Computed values

We ran DFT-r2SCAN on a HgIn4Te3(10-1) slab (No. 12) (remark: perhaps lowered by a distortion) and found that its surface energy σ is 0.23 J m⁻².